DFT results

crystal  symmetry  case  theory  result
Ni2AuGa  P4/mmm, no. 123  -1.2% (001) biaxial strain  r2SCAN meta-GGA  lowest zone-center optical phonon frequency (negative if imaginary) 94.88 cm⁻¹
Y2AgGa  Amm2, no. 38  -  HSE06 hybrid DFT  D(E) averaged from about 0.2 eV below to about 0.2 eV above E_F 0.603 states/eV per atom; ⟨v_F⟩ 3.845 10⁵ m/s; Voigt–Reuss–Hill shear modulus 32.05 GPa; modulus of elasticity (Hill average) 82.75 GPa; Hill-averaged Poisson ratio 0.291; isotropic aggregate V_P 4.242 km/s
hcp Rh  -  at 12 GPa  PBEsol+SOC  D(E) averaged from about 0.2 eV below to about 0.2 eV above E_F 1.555 states/eV per atom
SrCd4  I4/mmm  -  r2SCAN+rVV10  cell volume per atom 26.1 A^3/atom